Ti2NbAl3 (space group P-3m1) by PBEsol → resistivity times mean free path, ρλ (in the basal plane) 16.96 10⁻¹⁶ Ω m², resistivity times mean free path, ρλ (along c) 13.98 10⁻¹⁶ Ω m², Poisson's ratio (Hill average) 0.302, longitudinal speed of sound in a polycrystal 6.535 km/s, transverse speed of sound in a polycrystal 3.478 km/s, elastic Debye temperature 458.4 K